Computed values

the lithium magnesium iron oxide Li<sub>2</sub>MgFeO<sub>4</sub> (P2/c) was studied in r2SCAN+U, where its net magnetization equals 0.00 μB/atom. Within r2SCAN+rVV10, CrMnAsF (P2<sub>1</sub>/m) is found to have a net magnetization of 0.59 μB/atom. Within r2SCAN+U, HfV4O6 (P-31m) is found to have a net magnetization of 0.00 μB/atom. Within r2SCAN+rVV10, the platinum tin vanadium selenide Pt<sub>2</sub>SnVSe<sub>6</sub> (Pnnm) (remark: the magnetic order is undecided) is found to have a net magnetization of 0.07 μB/atom. Within r²SCAN, the palladium silicide Pd<sub>8</sub>Si (C2/m) is found to have a net magnetization of 0.00 μB/atom. Within r²SCAN, the manganese aluminum silicide MnAlSi<sub>2</sub> (P2<sub>1</sub>/m) (remark: the magnetic order is undecided) is found to have a net magnetization of 0.00 μB/atom. Within r²SCAN, the tungsten rhenium cobalt boride WReCo<sub>2</sub>B<sub>2</sub> (Pmn2<sub>1</sub>) is found to have a net magnetization of 0.00 μB/atom. Within r2SCAN+rVV10, ZnAl2GeSe6 (P-4) is found to have a net magnetization of 0.00 μB/atom. Within r²SCAN, Ta2ON2 (R-3m) (remark: the magnetic order is undecided) is found to have a net magnetization of 0.03 μB/atom. CoB<sub>2</sub>O<sub>3</sub>F(NO<sub>3</sub>) (R3) was studied in r2SCAN+U+rVV10 (remark: the magnetic order is undecided), where its net magnetization equals 0.27 μB/atom. CsNa2YAl2V8Si14O46 (P1) was studied in r2SCAN+U+rVV10 (remark: the magnetic order is undecided), where its net magnetization equals 0.05 μB/atom. Within r²SCAN, ZnAlGeN3 (I-42d) is found to have a net magnetization of 0.00 μB/atom. germanium nitride (Ge<sub>3</sub>N<sub>4</sub>) (I-43d) was studied in r²SCAN, where its net magnetization equals 0.00 μB/atom. Within r²SCAN, boron sulfide (B<sub>2</sub>S<sub>3</sub>) (R3) is found to have a net magnetization of 0.00 μB/atom. the scandium titanium manganese phosphide Sc<sub>3</sub>TiMnP<sub>5</sub> (P4/nmm) was studied in r2SCAN+rVV10, where its net magnetization equals 0.00 μB/atom. Within r²SCAN, ZrCo<sub>4</sub>Rh<sub>5</sub> intermetallic (P4/m) is found to have a net magnetization of 1.10 μB/atom. Within r²SCAN, the silver copper oxide AgCu<sub>2</sub>O<sub>4</sub> (I4<sub>1</sub>/a) (remark: the magnetic order is undecided) is found to have a net magnetization of 0.14 μB/atom. Within r²SCAN, the magnesium technetium oxide Mg<sub>2</sub>TcO<sub>4</sub> (Imm2) is found to have a net magnetization of 0.00 μB/atom. Within r2SCAN+rVV10, the sodium cadmium indium sulfide NaCd<sub>2</sub>InS<sub>4</sub> (R32) is found to have a net magnetization of 0.00 μB/atom. the palladium carbide Pd<sub>2</sub>C (Cmcm) was studied in r²SCAN (remark: the magnetic order is undecided), where its net magnetization equals 0.17 μB/atom. the magnesium tantalum oxide MgTaO (R-3m) was studied in r²SCAN, where its net magnetization equals 0.00 μB/atom. the titanium vanadium phosphide Ti<sub>2</sub>V<sub>3</sub>P<sub>5</sub> (Cmcm) was studied in r2SCAN+rVV10, where its net magnetization equals 0.00 μB/atom. Within r²SCAN, the barium palladium aluminum oxide BaPdAl<sub>2</sub>O<sub>5</sub> (Cmcm) is found to have a net magnetization of 0.00 μB/atom. Within r²SCAN, the molybdenum nitride Mo<sub>5</sub>N<sub>4</sub> (R3m) is found to have a net magnetization of 0.00 μB/atom.